{"formula": "α-cristobalite SiO2(101) with a single-silanol density of 4.9 nm⁻²", "case": "band of the antisymmetric deformation of CH3 bonded to Si (6 modes per cell) at the reacting site after the step O-H* + SiMe3(NMe2) → O-SiMe3* + HNMe2, 1.6 nm² cell", "xc": "r2SCAN+rVV10", "remark": "such values missed their lab check in r2SCAN+rVV10; the product may have lower forms", "mean harmonic wavenumber weighted by IR intensity [cm-1]": 1454, "harmonic band position after H → D exchange [cm-1]": 1049}